First-principles data

Compound & Functional & Entropy of reaction at 298 K and 1 bar [J/(mol K)] & Zero-point energy correction to the reaction enthalpy [kJ/mol] \\
\hline
In(CH$_3$)$_3$ + HCOOH → In(HCOO)(CH$_3$)$_2$ + CH$_4$ (gas-phase protonolysis) & ωB97X-D3(BJ) & -40.8 & 1.0 \\